Simulation summary

## cubic Ta<sub>2</sub>MnFe intermetallic [Fm-3m, No. 225], (110) facet, t<sub>film</sub> = 6.4 Å
GGA-PBEsol results
work function: 4.69 eV

## orthorhombic NaHCN<sub>2</sub> [Pbcm, No. 57], V<sub>N</sub><sup>0</sup> (3-fold site), calculated in a cell of 40 atoms
HISS results
calculated widest gap near the Fermi level: 3.404 eV
calculated gap between filled and empty levels: 3.404 eV
net spin moment of the cell: 1 μB
largest spin moment on one atom: 0.206 μB

## tetragonal Rh<sub>3</sub>NiZn<sub>4</sub> intermetallic [P4/mmm, No. 123]
HSE results
density of states within about 0.4 eV of the Fermi level: 0.333 states/eV per atom
shear modulus (Hill average): 79.58 GPa
Young's modulus (Hill average): 207.3 GPa
elastic constant C11: 242.4 GPa
elastic constant C12: 141.4 GPa
elastic constant C13: 139.5 GPa

## Au2Cu2SnBi [I4mm], (100) surface, 8.4 Å film
BEEF-vdW results
remark: doubtful
density of states within about 0.2 eV of the Fermi level: 0.410 states/eV per atom

## cubic rubidium vanadium manganese fluoride (Rb<sub>2</sub>VMnF<sub>6</sub>) [Fm-3m, No. 225]
HSE results
calculated widest gap near the Fermi level: 3.614 eV
calculated gap between filled and empty levels: 3.614 eV
largest spin moment on one atom: 4.639 μB

## tetragonal barium nickel gold phosphide (BaNiAuP) [P4/nmm, No. 129], (101) facet, t<sub>film</sub> = 7.3 Å
r2SCAN+SOC results
remark: doubtful
density of states within about 0.2 eV of the Fermi level: 0.683 states/eV per atom

## trigonal MoTaSi<sub>2</sub>C<sub>4</sub> [P3m1, No. 156], W<sub>Mo</sub>, 1/4 substitution
r²SCAN results
substitution energy: 0.00 eV

## cubic manganese rhodium cobalt silicide (MnRhCoSi) [F-43m, No. 216]
r²SCAN results
lattice constant a: 5.796 Å

## trigonal cesium lithium chromium bromide (Cs<sub>2</sub>LiCrBr<sub>6</sub>) [P-3m1, No. 164], (10-10) facet, t<sub>film</sub> = 19.3 Å
mBEEF results
calculated band gap: 2.33 eV

## tetragonal RaHN [I4mm, No. 107]
DD-r2SCANH results
calculated widest gap near the Fermi level: 2.408 eV
calculated gap between filled and empty levels: 2.408 eV

## triclinic BaAsP<sub>2</sub> [P-1, No. 2]
mBEEF results
mean electron mass: 0.48 m_e

## VIrCuGa, (110) film, about 10 Å thick
BLYP results
net moment: 0.16 μB/atom

## tetragonal La<sub>2</sub>Ag<sub>4</sub>InGa<sub>3</sub> intermetallic [P-4m2, No. 115], Sn<sub>In</sub>, 1/4 substitution
vdW-DF results
remark: doubtful: it includes the strain energy of another functional's geometry
substitution energy: -0.13 eV

## monoclinic Fe<sub>2</sub>Pd<sub>3</sub>Ni intermetallic [C2/m, No. 12]
PET-OMat-S (machine-learned potential) results
lowest optical phonon at the zone centre (negative if imaginary): 121.2 cm⁻¹

## tetragonal La<sub>14</sub>AlSn intermetallic [P4/mmm, No. 123]
r2SCAN+SOC results
density of states within about 0.4 eV of the Fermi level: 1.280 states/eV per atom

## trigonal AuNiBi<sub>2</sub> intermetallic [P-3m1, No. 164]
r2SCAN+rVV10 results
volume: 22.1 Å³/atom